First-principles data

Crystal & Theory & Interfacial separation [Å] \\
\hline
Ni(001)/anatase-structured TiO$_{2}$(101) & r²SCAN+rVV10 & 1.52 \\